First-principles data

[DFT (PBEsol)] Li2ZnBr3Cl (space group Cm, monoclinic): bulk modulus = 15 GPa
[PET-MAD-S 1.6 (machine-learned potential)] Cd2Si2BiAs3 (space group C2, monoclinic): bulk modulus = 57 GPa
[DFT (PBEsol)] NaCaMgInBr6 (space group R3): bulk modulus = 25 GPa
[r2SCAN meta-GGA] Ga2O3 (space group R3m): bulk modulus = 212 GPa; vs experiment: Ga2O3 (β, C2/m): bulk modulus = 185 GPa (Voigt average from measured single-crystal stiffnesses)
[SevenNet-0 (machine-learned potential)] Cu3BiSe4 (space group I-42m): bulk modulus = 53 GPa
[MACE-MPA-0 (machine-learned potential)] Y6SnSiC2 (space group Fm-3m): bulk modulus = 85 GPa
[MACE-MPA-0 (machine-learned potential)] MgSiAs2 (space group Pna21, orthorhombic): bulk modulus = 66 GPa
[PET-OMAD-S (machine-learned potential)] Cu2HgPbS2Se2 (space group Fmm2, orthorhombic): bulk modulus = 60 GPa